{"formula": "Pca2₁ Hf0.5Zr0.5O2 with 6.25% La on cation sites, compensated by vacancies on 1.56% of O sites", "case": "(111) film, biaxial strain ε = +3%, one quasi-random cation arrangement in a Hf15Zr15La2O63 cell", "xc": "PBEsol", "remark": "not checked against measurements", "mean static relative permittivity at constant strain": 35.4, "static dielectric constant normal to the film at fixed strain": 34.7, "orientationally averaged ε_∞": 5.25, "ε_a at fixed strain (static, long axis)": 24.4, "b-axis static k value at fixed strain": 34.9, "low-frequency dielectric constant along [001], the polar axis, at constant strain": 47.0}
{"formula": "M-phase (P21/c) ZrO2 (110) film with 4 layers of metal ions and vacuum on both sides", "case": "no adsorbates", "xc": "one-shot HSE06 on r²SCAN+rVV10 orbitals and geometries", "remark": "this method missed its lab check; the k-mesh can miss a band edge", "depth of the bulk valence band maximum below the average of the two surface vacuum levels [eV]": 6.89}
{"formula": "reaction Ru(tmm)(CO)3(g) + 2 SiH3Cl(g) → RuSi(s) + SiCl2(g) + 2 C2H4(g) + 3 CO(g) + 2 H2(g)", "case": "tmm: trimethylenemethane", "xc": "ωB97M(2) with measured sublimation enthalpies and rev-vdW-DF2's formation energy of the solid", "remark": "the same calculation in ωB97M-V missed its lab check", "heat of reaction at 298 K (ΔH) [eV]": 2.20}
{"formula": "Mg2Hg", "sg": "Pnma, #62", "case": "relaxed using the r2SCAN functional, b the shortest axis and c the longest", "xc": "HSE06", "⟨v_F⟩ [×10⁵ m/s]": 11.3}
{"formula": "free-standing (011) slab of polar orthorhombic (Pca21) Hf0.5Zr0.5O2 with 8 cation layers", "case": "polar axis c, Hf and Zr in alternate planes, in-plane lattice relaxed, with areas as cut, with 1 × (OH⁻ added on the positive face and H⁺ added on the negative face) per 37 Å² cell", "xc": "r²SCAN+rVV10", "remark": "not checked against measurements; sensitive to the arrangement of H", "vacuum level offset ΔE_vac (positive polar face minus negative polar face) [eV]": 1.00}
{"formula": "hydroxylated monoclinic HfO2(001), with 7.6 bridging OH per nm², after adsorbing 0.9 HF per nm²", "case": "1.05 nm² cell", "xc": "r²SCAN+rVV10", "remark": "from a provisional projection", "bond-averaged H-O ICOHP for added H atoms with O coordination number 1 [eV]": -9.25, "mean ICOBI per H–O bond, added H with 1 O neighbours": 0.78}
{"formula": "Σ5 (001) twist grain boundary in rock-salt ZrN", "xc": "r2SCAN", "remark": "not checked against measurements; the cut leaves faces that lie above the crystal's plain ones", "work of separation per unit area [J m-2]": 1.56}
{"formula": "an extra F atom in amorphous Ti42Si8N50", "case": "in one cell, at the highest saddle of the easiest endless path, with nearby atoms Si 1.71, Ti 2.23, Ti 2.40, Ti 2.42 Å away", "xc": "r2SCAN", "remark": "a learned potential made the glass", "Bader atomic charge q(F) [e]": -0.92, "approximate V̄_F per atom [Å^3]": 1.6, "largest single-atom displacement in the host matrix (species: N) [Å]": 1.16}
{"formula": "α-quartz silicon dioxide", "sg": "P3221, #154", "case": "aluminum-on-silicon substitution (Al_Si), charge +1, spin 1, about C2 symmetry, nucleus: Si with 4 O at 1.60 to 1.61 Å, 3.73 Å from the atom with the most spin, mean of 2 alike", "xc": "r²SCAN on HSE06 geometries", "remark": "HSE06, which gave the structure, may spread the hole too far", "net unpaired spin inside the atomic Voronoi polyhedron [electrons]": -0.002}
{"formula": "the reaction CH2CC* + O* → CHCC* + OH* on Ru(0001)", "xc": "harmonic transition-state theory on RPBE//rev-vdW-DF2", "200 °C forward rate constant per site at unit coverages, log10(k/s⁻¹)": -3.9, "300 °C forward rate constant per site at unit coverages, log10(k/s⁻¹)": -0.9, "400 °C forward rate constant per site at unit coverages, log10(k/s⁻¹)": 1.2, "300 °C reverse rate constant per site at unit coverages, log10(k/s⁻¹)": 5.4}
{"formula": "bare W(110) slab", "case": "C atom (bonded to 3 H and C; one of 2 alike) of intact adsorbed tricarbonyl(2,3-dimethylbutadiene)ruthenium, adsorption density 0.88 nm⁻²", "xc": "r²SCAN ΔSCF on r²SCAN+rVV10 geometries", "remark": "not checked against measurements; at best metastable, as a reacted form is lower; a charge-transfer final state, so the main line may lie higher", "core-level C 1s binding-energy shift (relative to C bonded to 3 H and C in gaseous Ru(dmbd)(CO)3, after adding the adsorbate-free surface's work function) [eV]": -0.96, "final-state (screening) part of the C 1s shift (relative to C bonded to 3 H and C in gaseous Ru(dmbd)(CO)3, after adding the adsorbate-free surface's work function) [eV]": -1.49}
{"formula": "hydrogen–calcium neutral-atom pair in isolation", "case": "lowest electronic state found, relative to the separated-atom limit", "xc": "scalar-relativistic r²SCAN", "remark": "not checked against measurements", "interaction potential at an internuclear distance of 0.6 Å [eV]": 42.14, "interaction potential at an internuclear distance of 0.7 Å [eV]": 26.30, "interaction potential at an internuclear distance of 0.8 Å [eV]": 16.98, "interaction potential at an internuclear distance of 0.9 Å [eV]": 11.12, "interaction potential at an internuclear distance of 1 Å [eV]": 7.182, "interaction potential at an internuclear distance of 1.1 Å [eV]": 4.385}
{"formula": "amorphous InGaZnO4 with 6.9 OH per nm²", "case": "tetrakis(dimethylamido)hafnium adsorbed on a full inhibitor layer of aniline (bound by aniline + OH* → C6H6N* + H2O; 4.3 per nm²), 1.16 nm² cell", "xc": "rev-vdW-DF2//r²SCAN+rVV10", "remark": "not checked against measurements; one patch of a glass that a learned potential made; the slab has a lower form", "molecular adsorption energy (negative if bound) [eV]": -0.70}
{"formula": "entrance-channel complex of the gas-phase Al(CH3)2Cl + N2H4 → Al(NH2NH)(CH3)Cl + CH4 protolysis", "case": "2S+1 = 1", "xc": "r²SCAN-D4//ωB97X-D3(BJ)", "remark": "not checked against measurements", "H − H(separated reactants) at 298 K [kJ/mol]": -125.6}
{"formula": "atomic O adsorbed on Ni/Si-terminated NiSi(111) precovered with 10.4 O per nm²", "case": "periodic surface cell of 1.16 square nanometres", "xc": "RPBE//rev-vdW-DF2", "remark": "the same calculation in rev-vdW-DF2 missed its lab check on clean surfaces; the surface itself rearranges; the layer rearranges into a lower form than its reference; the layer has a lower arrangement that the search missed; the search may have missed a lower arrangement of the layer; may include a further rebuilding of the surface", "energy of formation from H2O(g) and H2(g) [eV]": -1.14, "shift in adsorption energy vs. the clean surface (positive if weaker) [eV]": -0.23}
{"formula": "bare Rh(111) slab", "case": "Cl atom (bonded to Al, and to Rh of the surface) of intact adsorbed AlMeCl2, adsorption density 1.01 nm⁻²", "xc": "r²SCAN ΔSCF on r²SCAN+rVV10 geometries", "remark": "not checked against measurements", "core-level Cl 2p3/2 binding-energy shift (relative to Cl bonded to Al in gaseous AlMeCl2, after adding the adsorbate-free surface's work function) [eV]": -2.20, "initial-state part of the Cl 2p3/2 shift (relative to Cl bonded to Al in gaseous AlMeCl2, after adding the adsorbate-free surface's work function) [eV]": 0.80, "final-state (screening) part of the Cl 2p3/2 shift (relative to Cl bonded to Al in gaseous AlMeCl2, after adding the adsorbate-free surface's work function) [eV]": -3.00}